formula & symmetry & theory & remark & B/G & longitudinal sound velocity [km s⁻¹] & shear sound velocity [km s⁻¹] & mean sound velocity v$_m$ [km s⁻¹] & Debye temperature [K] & lower limit of lattice thermal conductivity [W m-1 K-1] \\
\hline
Hf$_2$Pd$_3$Pt & P4mm & r²SCAN & metallic, and in good metals electrons carry most of the heat & 3.68 & 4.14 & 1.85 & 2.09 & 242 & 0.66 \\